{"compound": "Al(CH3)Br(a) → Al(CH3)(a) + Br(a) on Al3Sc(111)-Al/Sc", "method": "r²SCAN+rVV10//rev-vdW-DF2", "remark": "the same calculation in rev-vdW-DF2 missed its lab check", "forward activation barrier from the adsorbed reactant [eV]": 0.18}